| compound | symmetry | system | theory | remark | result |
|---|---|---|---|---|---|
| MnSnCl6 | P312 | - | PBEsol | not the ground state | elastic constant C44 20.24 GPa; largest spin moment on one atom 4.337 μB; Poisson's ratio (Hill average) 0.282; longitudinal speed of sound in a polycrystal 4.184 km/s; transverse speed of sound in a polycrystal 2.306 km/s; elastic Debye temperature 269.8 K |
| Ga2Ir3V | No. 123 | at 5 GPa | PBEsol | - | elastic constant C44 129.3 GPa; Poisson's ratio (Hill average) 0.323; longitudinal speed of sound in a polycrystal 5.251 km/s; transverse speed of sound in a polycrystal 2.683 km/s; elastic Debye temperature 376.7 K |